Simulation summary

Calculations on hexagonal IrAl2 (space group P-62m, no. 189) with PBEsol (remark: without LO-TO splitting) yield a highest Γ-point phonon frequency of 436 1/cm.

Calculations on triclinic Ag2Pd4Al (space group P1, no. 1) with r²SCAN yield a density of states within about 0.4 eV of the Fermi energy of 0.397 states/eV per atom and an enthalpy of mixing ΔH_mix from the R-3 end members Ag6Al and Pd6Al of -52.73 meV per atom.

With PBEsol, we obtain for substitutional titanium on the yttrium site in monoclinic YRuCu (space group C2/m, no. 12) (1 in 12) a substitution energy E_sub of 0.79 eV.

Calculations on Ca2ScPd3 (space group P4/mmm) with PET-OMAD-S (machine-learned potential) yield a lowest Γ-point phonon frequency excluding acoustic modes (imaginary reported as negative) of 60.56 1/cm.

Calculations on tetragonal TaNb2Si2 (space group P4/mbm, no. 127) with MS-B86bl yield a density of states within about 0.2 eV of the Fermi energy of 0.589 states/eV per atom.

With r2SCAN+rVV10, we obtain for the orthorhombic CaMnOS (100) surface (space group Cmc2_1, no. 36) (3.7 Å film) (remark: not the ground state; doubtful: it includes the strain energy of another functional's geometry) a surface energy γ of 0.91 J/m2.

Calculations on Cd3SSeTe (space group Cc) with r²SCAN yield a cell volume per atom of 29.6 Å3/atom.

Calculations on monoclinic AcLaTl2Se4 (space group P2/m, no. 10) with HSE06 yield a cell volume per atom of 33.6 Å3/atom.

Calculations on the rhombohedral MgSnO3 (11-20) surface (space group R3c, no. 161) (10.5 Å film) with HSEsol yield a VBM depth below vacuum of 7.88 eV.

Calculations on the tetragonal Rb2PdH4 (100) surface (space group I4/mmm, no. 139) (9.0 Å film) with HSE06 yield a VBM depth below vacuum of 5.42 eV.

Calculations on the tetragonal Sr2MgAg (110) surface (space group P4/mmm, no. 123) (8.3 Å film) with HSE03+SOC (remark: doubtful) yield a density of states within about 0.2 eV of the Fermi energy of 0.714 states/eV per atom.

With WC, we obtain for a neutral tin vacancy defect in cubic NiSn2 (space group Fm-3m, no. 225) (24-atom cell) (remark: doubtful) a density of states within about 0.4 eV of the Fermi energy of 0.453 states/eV per atom.

Calculations on trigonal Pt2NiCu9 (space group P-3m1, no. 164) with EAM (force field) yield a polycrystalline shear modulus in the Voigt-Reuss-Hill approximation of 57.99 GPa, a modulus of elasticity (Hill average) of 154.7 GPa, a c11 of 256.2 GPa, a c12 of 116.6 GPa, a c13 of 95.39 GPa and a c33 of 272.3 GPa.

Calculations on rhombohedral Hf2CSe (space group R3m, no. 160) with r²SCAN yield a heat of formation of -1.32 eV atom⁻¹.

Calculations on the tetragonal Ti3NbRu4 (110) surface (space group P4/mmm, no. 123) (10.8 Å film) with r²SCAN yield a surface energy γ of 2.59 J/m2.

With r²SCAN, we obtain for Cd substituting for V in MgVO3 (space group Cmcm) (1 in 8) a total spin moment ms of the cell of 5 Bohr magnetons and a largest single-site spin moment (m_max) of 0.820 Bohr magnetons.